Simulation summary

the reaction Al(acac)(CH3)2* → Al(CH3)2* + acac* on Al/Ir-terminated IrAl(110), acac: acetylacetonate | rev-vdW-DF2 (remark: this method missed its lab check; the saddle has no imaginary mode on a rigid slab; the barrier may be far too high, as the path may not begin at the reactant's lowest pose; DFT didn't follow the whole path) | energy of the transition state relative to the gas-phase reactant -0.65 eV
the product complex of the gas-phase reaction CoCp(CO)2 + Si(CH3)(OSiH3)3 → Co(CH3)(CO)2 + Si(OSiH3)3(cyclo[CHCHCHCHCH]), singlet; second reactant: a molecular model of a methyl; surface modeled: a low-k organosilicate | ωB97X-D3(BJ) | entropy at 298 K and 1 bar relative to the separated reactants -200.2 J/(mol K) | total Hirshfeld charge on the first reactant's atoms 0.10 e
trigonal V₂N (space group P3̄1m), vacancy-mediated Al diffusion, at a V lattice site with a paired V vacancy, rich limits bounded by the pure elements or by spontaneously forming vacancies, no competing compounds included | optB86b-vdW on r²SCAN geometries (remark: the same calculation in r2SCAN missed its lab check; diffusion in real samples may be far faster) | activation energy of diffusion with equilibrium vacancies (V-rich) 5.32 eV | activation energy of diffusion with equilibrium vacancies (N-rich) 3.68 eV
gas-phase formation of Sn(HCOO)Cl₃ and HCl from SnCl₄ and HCOOH by protonolysis | ωB97X-D3(BJ) | activation entropy at 298 K and 1 bar (from separated reactants, singlet path) -157.8 J/(mol K) | zero-point contribution to the activation enthalpy (from separated reactants, singlet path) -6.1 kJ/mol
isolated Cu adatom on Cu(111) with 0.25 ML of Ga substituted into the surface layer | GGA-PBEsol (remark: not checked against measurements; the added element's arrangement is assumed) | hopping diffusion barrier in the easiest direction 0.183 eV
bare m-ZrO₂(1̄11) surface, C atom (in C5HF6O2; bonded to O and 2 C; one of 2 alike) of reacted hexafluoroacetylacetone (enol) (split into C5HF6O2 (on Zr) and H (on O)), adsorption density 0.75 nm⁻² | r²SCAN ΔSCF on r²SCAN+rVV10 geometries (remark: not checked against measurements; other products may be lower; less sure, as electrons probably drifted into a level that the hole pulls down) | core-level C 1s binding-energy shift (relative to C bonded to O and 2 C in gaseous Hhfac, 1.31, 1.36 and 1.52 Å from its heavy neighbours) -1.40 eV | final-state (screening) part of the C 1s shift (relative to C bonded to O and 2 C in gaseous Hhfac, 1.31, 1.36 and 1.52 Å from its heavy neighbours) -1.48 eV
clean Ir(111) surface, surface Ir atom (bonded to 12 Ir; 2.2 Å below the surface's top heavy atom; one of 16 alike) | RPBE ΔSCF on r²SCAN+rVV10 geometries | core-level Ir 4f7/2 binding energy (from the Fermi level, calibrated to one measured line) 60.96 eV | core-level Ir 4f7/2 binding-energy shift (relative to the substrate's own line) 0.15 eV
isolated system of one neutral sulfur atom and one neutral cesium atom, lowest-lying state found, measured from the free-atom dissociation limit | scalar-relativistic PBE0 (remark: not checked against measurements) | interaction energy (0.6 Å apart) 927.8 eV | interaction energy (0.7 Å apart) 561.6 eV | interaction energy (0.8 Å apart) 360.7 eV | interaction energy (0.9 Å apart) 244.4 eV | interaction energy (1 Å apart) 168.4 eV | interaction energy (1.1 Å apart) 116.3 eV
clean 2×1-reconstructed Si(001) surface, band of the antisymmetric deformation of SiH3 bonded to Ge (2 modes per cell) at the reacting site after the step SiH4(g) → SiH3* + H* (at neighbouring atoms of two dimers in one row (bare Si and bare Ge)), cell area 2.4 nm² | r²SCAN+rVV10 (remark: not checked against measurements; this method's intensities are noisy on Si and Ge, and weak ones by twofold or more; the product may have lower forms) | infrared intensity (per cell, field normal to the surface) 1.1 km/mol
amorphous indium-gallium oxide (1:1 In:Ga), Ga atom (bonded to 5 O at 1.88 to 2.04 Å) (the higher in coupling of 2 such), quenched structure 3, no defects | LAK on r²SCAN geometries (remark: such values missed their lab check; a learned potential made the glass) | quadrupole coupling C_Q of ⁷¹Ga 14.4 MHz
a-SiO₂ with an OH site density of 4.1 sites/nm², reaction O-H* + MoCl5 → O-MoCl4* + HCl at a full inhibitor layer of methanesulfonic acid (bound by MeSO3H + OH* → CH3SO3* + H2O; 3.4 per nm²), less one molecule per cell,, 1.45 nm² supercell | r²SCAN+rVV10 (remark: not checked against measurements; one patch of a glass that a learned potential made; the slab has a lower form) | reaction energy (from the separated reactants to the adsorbed products) 0.64 eV
Zn and Mo co-doped wurtzite AlN (12.5% and 4.17% of cation sites, respectively), fully relaxed, single Al₄₀Zn₆Mo₂N₄₈ SQS | r²SCAN (remark: the same calculation in HSE06 missed its lab check) | calculated band gap (counting any defect levels) 0.61 eV
an isolated pair of neutral Al and Cs atoms, lowest electronic state found, spin-unrestricted | scalar-relativistic LDA (remark: unlike r2SCAN's) | net number of unpaired spins (0.5 Å apart) 2 | net number of unpaired spins (0.8 Å apart) 2 | net number of unpaired spins (0.9 Å apart) 2 | net number of unpaired spins (1 Å apart) 2
CH₂CHCHC adsorbed on the Rh (111) facet | optB88-vdW//rev-vdW-DF2 (remark: the same calculation in rev-vdW-DF2 missed its lab check) | formation energy (against CH4(g) and H2(g)) 3.30 eV
bare, unpassivated (110) RuAl, surface Ru atom (bonded to 6 Al and 4 Ru, and to Cl of the adsorbate; 0.2 Å above the adsorbate-free surface's top heavy atom; one of 3 alike) beside intact adsorbed SnCl4, adsorption density 1.00 nm⁻² | RPBE ΔSCF on r²SCAN+rVV10 geometries (remark: its lab check passed, but had no case like this; partly dissociated, with a bond stretched by over 18%; its calibration, in a metal, may not carry over; at best metastable, as a reacted form is lower) | core-level Ru 3d5/2 binding energy (from the Fermi level, calibrated to one measured line) 278.87 eV
cubic Ag (space group Fm3̄m), substitutional Re on the Ag site at the maximum of the generalized stacking fault energy (GSFE) curve for 1/6[112̄] slip on the (111) plane | RPBE on r²SCAN geometries (remark: not checked against measurements) | segregation energy (on the site nearest the fault plane, negative if bound) 0.076 eV | segregation energy (on the lowest site near the fault, negative if bound) 0.001 eV